Computed values

Crystal, Theory, Remark, Reaction threshold energy from thermochemistry at 0 K [eV]
Cl-atom loss on electron ionization of gaseous CoClBr₂ (products: CoBr₂⁺ + Cl + 2 e⁻), PBE0-D3(BJ)//ωB97X-D3(BJ), not checked against measurements; a ground state's spin is unsure, 11.96
process GeF₂Cl(g) + e⁻ → GeFCl(g) + F⁺(g) + 2e⁻, ωB97M-V//ωB97X-D3(BJ), not checked against measurements, 20.40
the gas-phase dissociative electron attachment e⁻ + Hf(iPr)(OMe)3 → Hf(OMe)3⁻ + iPr, ωB97M-V//ωB97X-D3(BJ), not checked against measurements, 2.66
the gas-phase ion-pair formation e⁻ + PdOBr → PdBr⁺ + O⁻ + e⁻, PBE0-D3(BJ)//ωB97X-D3(BJ), not checked against measurements, 10.35